First-principles data

According to ωB97M-V without VV10//ωB97X-D3(BJ), gaseous WCp(NO) (name: (cyclopentadienyl)(nitrosyl)tungsten) (remark: not checked against measurements; a ground state's spin is unsure; spin-contaminated) has an isotropic static electronic polarizability of 18.3 Å³.